Within DFT (r2SCAN), tetragonal Pt6GaSn in P4/mmm is found to have a heat of formation of -0.4 eV atom⁻¹.

cubic NaLiBa2H6 in Fm-3m was studied in DFT (r2SCAN), where its heat of formation equals -0.5 eV atom⁻¹.

Within DFT (r2SCAN), tetragonal La2RuRh3P4 in P-4m2 is found to have a heat of formation of -1.2 eV atom⁻¹.

Within r²SCAN+rVV10, K3Ce2HfS6 in C2/m is found to have a heat of formation of -2.0 eV atom⁻¹.

Within DFT (r2SCAN), tetragonal PtAlTeO6 in P42nm is found to have a heat of formation of -1.4 eV atom⁻¹.

trigonal SiH in P-3m1 was studied in r²SCAN+rVV10, where its heat of formation equals 0.0 eV atom⁻¹.

Mg4Pd7Au in P-1 was studied in DFT (r2SCAN), where its heat of formation equals -0.5 eV atom⁻¹.

KGaGeTe3 in Cmcm was studied in r²SCAN+rVV10, where its heat of formation equals -0.5 eV atom⁻¹.

C11H11CuN3O8 in P-1 was studied in r²SCAN+rVV10, where its heat of formation equals -0.4 eV atom⁻¹.

Within DFT (r2SCAN), orthorhombic ErNiGe2 in Immm is found to have a heat of formation of -0.7 eV atom⁻¹.

orthorhombic Sn2SeS in Pmn21 was studied in r²SCAN+rVV10, where its heat of formation equals -0.5 eV atom⁻¹.

Within r²SCAN+U+rVV10, monoclinic NaMnI3 in P21/m is found to have a heat of formation of -1.1 eV atom⁻¹.

Sr2LaYS4 in P2/m was studied in r²SCAN+rVV10, where its heat of formation equals -2.4 eV atom⁻¹.

monoclinic K2BiInS4 in P2/m was studied in r²SCAN+rVV10, where its heat of formation equals -1.0 eV atom⁻¹.

Within DFT (r2SCAN), tetragonal Ba2Mg4Ga3Al in P-4m2 is found to have a heat of formation of -0.3 eV atom⁻¹.

rhombohedral TlAg2RhF6 in R-3 was studied in DFT (r2SCAN), where its heat of formation equals -1.6 eV atom⁻¹.

Within DFT (r2SCAN), LaInS3 in Pnma is found to have a heat of formation of -1.6 eV atom⁻¹.

monoclinic Ba3Ag3Ga in C2/m was studied in DFT (r2SCAN), where its heat of formation equals -0.3 eV atom⁻¹.

Within r²SCAN+rVV10, trigonal RbAgZrCl6 in P-31c is found to have a heat of formation of -1.9 eV atom⁻¹.

tetragonal Sr5Rh2Sb in I4/mcm was studied in DFT (r2SCAN), where its heat of formation equals -0.6 eV atom⁻¹.

orthorhombic SrRuIn4 in Pmma was studied in DFT (r2SCAN), where its heat of formation equals -0.3 eV atom⁻¹.

Sc3Ni2Au in P4/mmm was studied in DFT (r2SCAN), where its heat of formation equals -0.6 eV atom⁻¹.

tetragonal Cu2PtIn in P4/mmm was studied in DFT (r2SCAN), where its heat of formation equals -0.2 eV atom⁻¹.

Within r²SCAN+rVV10, Ge2Sb2Te5 in Cm is found to have a heat of formation of 0.0 eV atom⁻¹. When Ge2Sb2Te5 (layered tetradymite-like, P-3m1) is measured, the formation enthalpy is -96.16 kJ/mol, or -0.1107 eV/atom (298 K, silver-saturated, extrapolated from 455-505 K, EMF of galvanic cells).